clean W(110), F atom (bonded to 2 W of the surface; one of 3 alike) of the adsorbed product of the step WF4* → WF3* + F* (earlier: WF6 dissociates at its bond to F, then the fragment gives F to the face), coverage 0.88 per nm²
functional: r²SCAN+rVV10
remark: the product may have lower forms
closest F–W contact distance to the surface: 2.10 Å
longest F–W bond length to the surface: 2.12 Å
perpendicular height above the outermost heavy atom of the adsorbate-free substrate: 1.6 Å